Simulation summary

| crystal | symmetry | functional | remark | result | observed |
|---|---|---|---|---|---|
| Nb4O5 (100)/cubic CdS (110) | - | r2SCAN+rVV10 | this method failed a lab check: work of separation | work per unit area to separate the interface into two free surfaces 1.68 J/m2 | - |
| TaSi2–GaAs (100) interface | - | r2SCAN with HSE06 band edges | this method failed a lab check: a barrier's change between two contacts on one III–V crystal; this method failed a lab check: a barrier's change between two nitrides or other such compounds on Si or Ge | n-type barrier height 0.469 eV; p-type barrier height 0.756 eV | TaSi2 on GaAs: Schottky barrier for electrons 0.78 eV (crystallized silicide, annealed 800 C 20 min) |
| Zr (0001)/PbO (100) | - | r2SCAN+rVV10 | - | minimum interfacial distance 2.04 angstrom; interface dipole 1.53 eV | - |
| P63mc ZnS(10-10) [4H polytype] on Fm-3m GeTe(111) | - | r2SCAN+rVV10 with HSE06 band edges | - | valence band discontinuity ΔE_v (positive if higher in ZnS) -1.70 eV; conduction band discontinuity ΔE_c (positive if higher in ZnS) 1.46 eV | - |
| AlGa6La2 | Amm2 | r2SCAN meta-GGA | - | D_calc 5.80 g cm⁻³; energy relative to competing phases 238 meV atom⁻¹; E_coh 3.54 eV per atom; electronic density of states at the Fermi level N(E_F) 0.66 per eV per atom | - |
| Pt3Si (110)/BaSe (100) | - | r2SCAN+rVV10 | - | minimum interfacial distance 2.57 angstrom; interface dipole 2.54 eV | - |
| Ti (0001)/hexagonal BN (0001) stack | - | r2SCAN+rVV10 with HSE06 band edges | this method failed a lab check: a barrier's change between two metals on one substrate | n-type barrier height 2.01 eV; p-type barrier height 3.51 eV | - |
| Fm-3m Pt(100) on Fm-3m YP(100) | - | r2SCAN+rVV10 | - | work per unit area to separate the interface into two free surfaces 3.32 J/m2; minimum interfacial distance 2.55 angstrom; ΔΦ (Pt relative to YP) 1.74 eV | - |
| Mn2Au (001)/CaTe (100) | - | r2SCAN+rVV10 | - | minimum interfacial distance 3.33 angstrom; interface dipole 1.36 eV | - |
| Sr2NBr (10-14) grown on SrAgP (0001) | - | r2SCAN+rVV10 with HSE06 band edges | - | valence band discontinuity ΔE_v (positive if higher in Sr2NBr) -1.51 eV; conduction band discontinuity ΔE_c (positive if higher in Sr2NBr) 0.423 eV | - |
| NaBr (100) grown on Si (100) | - | r2SCAN+rVV10 with HSE06 band edges | - | valence band discontinuity ΔE_v (positive if higher in NaBr) -2.92 eV; conduction band discontinuity ΔE_c (positive if higher in NaBr) 1.30 eV | - |
| YAg (110)/hexagonal GaN (11-20) | - | r2SCAN+rVV10 | this method failed a lab check: work of separation | work per unit area to separate the interface into two free surfaces 2.23 J/m2 | - |
| Pm-3m CoAl(100) on Fd-3m Ge(100), fit 3 | - | r2SCAN+rVV10 | - | minimum interfacial distance 2.35 angstrom; interface dipole -0.136 eV | - |
| hexagonal CdSe (0001)A grown on Xe (111) | - | r2SCAN+rVV10 with HSE06 band edges | - | valence band discontinuity ΔE_v (positive if higher in CdSe) 2.40 eV; conduction band discontinuity ΔE_c (positive if higher in CdSe) -3.11 eV | - |
| vertical GeBi2Te4/CdPSe3 heterostructure of monolayers | - | r2SCAN+rVV10 with HSE06 band edges | - | conduction band discontinuity ΔE_c (positive if higher in GeBi2Te4) -0.829 eV | - |
| Ag2F (01-11)/SrN2O6 (110) | - | r2SCAN+rVV10 | - | minimum interfacial distance 2.34 angstrom; interface dipole -0.252 eV | - |
| PrHg (110)/RbF (100) | - | r2SCAN+rVV10 | this method failed a lab check: work of separation | work per unit area to separate the interface into two free surfaces 0.387 J/m2 | - |
| Ga2AsP (100) [zincblende (110)]/AgAuF4 (110) | - | r2SCAN+rVV10 | - | work per unit area to separate the interface into two free surfaces 0.873 J/m2; minimum interfacial distance 2.04 angstrom; interface dipole 0.232 eV | - |
| Pr2O2Se (0001) grown on Ge (111) | - | r2SCAN+rVV10 with HSE06 band edges | 4f levels left out | valence band discontinuity ΔE_v (positive if higher in Pr2O2Se) -0.250 eV; conduction band discontinuity ΔE_c (positive if higher in Pr2O2Se) 2.08 eV | - |
| NiSi–AlSb (001) interface | - | r2SCAN meta-GGA | - | interfacial energy 1.23 J/m2 | - |
| Ni7MnAs2 | I4/mmm | r2SCAN meta-GGA | - | maximum magnetic moment on an individual atom 3.68 μ_B; magnetization 0.00 T; absolute spin polarisation at the Fermi level 0.00 %; FM stabilisation energy against the most favourable competing order -14 meV per magnetic atom | - |
| Zn (0001)/AlAs (110) | - | r2SCAN+rVV10 | this method failed a lab check: work of separation | work per unit area to separate the interface into two free surfaces 0.594 J/m2 | - |
| ThTe (110)/ZnP2 (001) stack | - | r2SCAN+rVV10 with HSE06 band edges | this method failed a lab check: a barrier's change between two metals on one substrate | n-type barrier height 0.719 eV; p-type barrier height 1.41 eV | - |
| SrTiO3/KTa0.75Nb0.25O3 heterojunction grown on KTa0.75Nb0.25O3(001) | - | a dielectric-dependent hybrid + SOC | - | valence band discontinuity ΔE_v (positive if higher in SrTiO3) 0.356 eV; calculated band gap E_g of SrTiO3 3.37 eV; calculated band gap E_g of KTa0.75Nb0.25O3 3.45 eV | - |